formula; space group; case; functional; calculated band gap [eV]
NaHBrI; Pm, no. 6; -; evGW@r2SCAN; 6.72
LiAgGa2S4; I-42m; +2.4% biaxial strain in the (001) plane; GW (G0W0 from r2SCAN); 2.73
CdI2-type SiS2; P-3m1; +1% uniaxial strain along [11-20]; r2SCAN+D3(BJ); 1.62
aluminum monotelluride; R3m, no. 160; external pressure of 3 GPa; rev-vdW-DF2; 0.50